Task: estimate the DFT-r2SCAN result for hexagonal Gd3MgAlS7 (P6_3) (at a temperature of 600 K).
Answer: median mean free path of heat carriers 20 nm, median heat-carrier speed 2.4 km/s and median τ of heat-carrying phonons 7.4 ps